{"formula": "tetragonal Mo2N (dimolybdenum nitride)", "sg": "I41/amd", "case": "Sb on the Mo site", "xc": "optB86b-vdW on r2SCAN geometries", "remark": "not checked against measurements; the host's order may not be its lowest; the perfect host can distort, which makes this less sure", "solution energy (against bulk Sb and bulk Mo) [eV]": 2.78}